Simulation summary

Compound & System & Functional & Remark & Result \\
\hline
the reaction HCOOH* → HCO* + OH* on Mo(321) precovered with 9.0 CO per nm² & 1.11 nm² cell & rev-vdW-DF2 & this method missed its lab check on clean surfaces' barriers; the layer has a lower arrangement that the search missed; the barrier may be too high, as the path starts above the reactants' lowest state; the layer rearranges into a higher form than its reference, and a lower one may exist; the search may have missed a lower arrangement of the layer; any barrier to entering the layer is left out & saddle-point energy with respect to the gaseous reactant -0.86 eV \\
Si & Al–Zn complex (Al$_\text{Si}$–Zn$_\text{Si}$), total spin moment of 1 μB in the 0 charge state and 0 μB in the -1 charge state & DD-r2SCAN & depends on the cell's size; such barriers missed their lab check, and real ones can be far lower & hole capture barrier from Marcus theory (initial charge state -1) 0.21 eV \\
(0001)-oriented α-quartz SiO$_{2}$ with 2 Cl in place of each of 4.9 O atoms per nm² of its originally bare, siloxane-bridged surface & in-plane supercell area: 1.44 nm2 & r2SCAN+rVV10 & a rebuilt layer, which a real surface needn't reach & ⟨q$_{Bader}$⟩, added Cl, CN_Si = 1 -0.77 e; mean length of the Cl-Si bonds formed by added Cl with Si coordination number 1 2.018 Å \\
fluorinated monoclinic HfO2(001), with 7.6 bridging F per nm² & F atom (in C4F5; bonded to C, and to Hf of the surface) of reacted hexafluorobutadiene (split into C4F5 (on Hf and O) and F (on Hf)), coverage 0.95 per nm² & r2SCAN on r2SCAN+rVV10 geometries & one of several forms of this termination; the surface is metastable, as it has a lower form; other products may be lower & net Bader charge of the fluorine atom in the ground state -0.66 e; net Bader charge of the core-ionized fluorine atom, core-hole charge included 0.03 e; increase in the adsorbate's Bader electron population with the core hole (an overestimate of the charge transfer) 0.14 \\